Task: estimate the r2SCAN+U result for Li2AgUBr8 [P-1].
Answer: electron DOS effective mass 6.7 m₀, effective conduction band density of states (300 K) 4.4e+20 per cm³, energy difference from the first conduction band to the next with the same spin 0.05 eV, hole mass 4.6 m₀, effective hole mass for density of states calculations 8.0 m₀ and effective density of states for holes at T = 300 K 5.7e+20 per cm³